Calculated properties

optB88-vdW predicts that a Hg-on-Zn substitution (Hg_Zn) in orthorhombic ZnCa2SrO4 (Cmcm) (1 in 4) has a calculated largest spacing between adjacent energy levels near the Fermi level of 2.160 eV and a calculated HOMO-LUMO gap of 2.160 eV.
optB88-vdW predicts that orthorhombic Ca2HFBrCl (I212121) has a compression modulus of 34 GPa.